1. [B(H3SiO4)(OH)2] in aqueous solution, trigonal planar, singlet, ligand bound by 1 O, protonated at O ×3; ligand, in any protonation state: silicate: ωB97M-V/SMD//B3LYP-D4 with no outer waters partial charge on B from IAO population analysis 0.99 e, H3SiO4 ligand charge (IAO) -0.36 e, average OH ligand charge (IAO) -0.32 e, max q_IAO(H) 0.428 e
2. [B(O2)(OH)3]²⁻(aq), tetrahedral, singlet, ligand bound by 1 O; ligand, in any protonation state: peroxide: ωB97M-V/SMD//B3LYP-D4 with no outer waters partial charge on B from IAO population analysis 0.89 e, O2 ligand charge (IAO) -1.42 e, average OH ligand charge (IAO) -0.49 e, max q_IAO(H) 0.383 e
3. aqueous [B(OH)4]⁻ ion, singlet tetrahedral complex: ωB97M-V/SMD//B3LYP-D4 with no outer waters partial charge on B from IAO population analysis 0.91 e, average OH ligand charge (IAO) -0.48 e, max q_IAO(H) 0.384 e
4. [B(C6H6O7)(OH)(H2O)] in aqueous solution, tetrahedral, singlet, ligand bound by 1 alcohol O and 1 carboxyl O, protonated at carboxyl O ×2; ligand, in any protonation state: citrate: ωB97M-V/SMD//B3LYP-D4 with no outer waters partial charge on B from IAO population analysis 0.93 e, intrinsic atomic orbital charge on the citrate ligand -0.86 e, partial charge on the hydroxide ligand from intrinsic atomic orbital analysis -0.35 e, total IAO partial charge of the H₂O ligand 0.28 e, max q_IAO(H) 0.454 e